Computed values

ScGa5InN7 [R3m, no. 160]; PET-MAD-S 1.6 (machine-learned potential) (remark: without LO-TO splitting); top optical phonon: 718 cm⁻¹
O1-NiO2 [P-3m1], +3% shear strain between [11-20] and [0001]; rVV10 (remark: doubtful: it relaxed to a cell whose proportions differ from the given one's by over 8%; without LO-TO splitting); top optical phonon: 617 cm⁻¹
Sr3PCl3 [Pm-3m]; PET-OMat-S (machine-learned potential) (remark: without LO-TO splitting); top optical phonon: 217 cm⁻¹
Cu3AsTe2Se2 [C2, no. 5]; PBEsol (remark: without LO-TO splitting); top optical phonon: 221 cm⁻¹
SiH3I [Pmn21, no. 31], at a pressure of 4.5 GPa; HSE06+D3 (remark: without LO-TO splitting); top optical phonon: 2304 cm⁻¹
ordered MgPbS1.5Se0.5 [R3m, no. 160]; PBEsol (remark: without LO-TO splitting); top optical phonon: 332 cm⁻¹
Zr2Se [P63/mmc, no. 194], (11-20) biaxial strain, ε = +1%; GFN1-xTB (tight binding) (remark: doubtful: it relaxed to a cell whose proportions differ from the given one's by over 8%; without LO-TO splitting); top optical phonon: 146 cm⁻¹
Tl2Ba3O6 [I4/mmm, no. 139]; PBEsol (remark: without LO-TO splitting); top optical phonon: 515 cm⁻¹